Calculated properties

Formula; Space group; Functional; Remark; Result
ZrY4N5; Immm; r2SCAN meta-GGA; metallic, and in good metals electrons carry most of the heat; "average sound velocity vm 5.27 km s⁻¹; maximum speed of sound in any direction 7.86 km s⁻¹; lowest elastic wave velocity along any direction 4.71 km s⁻¹; longitudinal acoustic impedance of the polycrystalline aggregate 47.8 MRayl; minimum lattice thermal conductivity at 300 K (Cahill model) 1.29 W/(m·K)"
GaInAsP; R3m; r2SCAN meta-GGA; -; "shear elastic modulus 39 GPa; Young's modulus of elasticity 100 GPa"